DFT results

LAK on r2SCAN geometries run on InGaZnO4 with an amorphous structure, O atom (bonded to 2 In and 2 Ga; 2.96 Å from the defect) at an O vacancy holding two H (charge 0; as two H on metals; the missing O was bonded to 2 In and 1 Zn; nearest metals In at 2.0 Å, In at 2.4 Å, Zn at 3.2 Å, Ga at 3.3 Å and Ga at 3.6 Å) (remark: such values missed their lab check; a learned potential made the glass) finished: C_Q(¹⁷O) = -1.44 MHz